Calculations on Mg3TiCo2Rh2 in P-4m2 with PBEsol yield a V/N of 14 Å³/atom.

With PBEsol, we obtain for Fe2 Ir2 O7 in Fd-3m (remark: not the ground state) a V/N of 10 Å³/atom.

Calculations on Al1 C1 Hf1 Zr2 in Cmc21 with r²SCAN yield a V/N of 18 Å³/atom.

With r²SCAN, we obtain for Au1 Co1 S2 in R-3m a V/N of 17 Å³/atom.

With r²SCAN, we obtain for Y1 Zn6 Zr5 in Immm a V/N of 19 Å³/atom.

With PBEsol, we obtain for Hg1 P2 in P63/mmc a V/N of 22 Å³/atom.

Calculations on Be6 Ni1 Zn1 in R-3m with PET-OMat-S (machine-learned potential) yield a V/N of 9 Å³/atom.

With r²SCAN, we obtain for Ag2 Au1 In1 in P3m1 a V/N of 19 Å³/atom.